First-principles data

With DFT (PBEsol), we obtain for the (11-20) surface of InAlN2 (P3m1) (5.0 Å film) an ionization potential of 5.19 eV.
Calculations on a (0001)-oriented β-silicon nitride surface (#176) (t_film = 7.3 Å) with RPBE yield an ionization potential of 5.58 eV.
Calculations on a (110)-oriented chalcopyrite magnesium germanium phosphide surface (t_film = 4.1 Å) with HSE06@PBE yield an ionization potential of 6.09 eV.
With r2SCAN+D3(BJ), we obtain for a sheet of Bi2Sb2Se3Te3 (Cm) (2 layers) (remark: doubtful) an ionization potential of 5.64 eV.
With MS2, we obtain for a two-dimensional (2D) nanosheet of AsSbBr3I3 (remark: doubtful) an ionization potential of 6.85 eV.
Calculations on a (11-20)-oriented AlInMgO4 surface (#160) (t_film = 8.2 Å) with DFT (PBEsol) yield an ionization potential of 5.77 eV.
Calculations on a (11-20)-oriented Si2GeSn surface (#160) (slab thickness 8.2 Å, H-passivated) with DFT (PBE) yield an ionization potential of 4.60 eV.
Calculations on a (100)-oriented GaIn2As2Sb surface (#44) (t_film = 4.3 Å) with HSE03 yield an ionization potential of 5.33 eV.
Calculations on a (11-20)-oriented ZnBeO2 surface (#156) (t_film = 4.5 Å) with PW91 yield an ionization potential of 6.14 eV.
Calculations on silicon at the boron position (Si_B) in a sheet of boron nitride (doped with 25% silicon) with HSEsol (remark: doubtful) yield an ionization potential of 5.20 eV.
With DFT (PBE), we obtain for a (11-20)-oriented BAlSb2 surface (#160) (t_film = 8.1 Å) an ionization potential of 4.73 eV.
Calculations on a two-dimensional (2D) nanosheet of Mo2W2Se6TeS with optB86b-vdW (remark: doubtful) yield an ionization potential of 5.42 eV.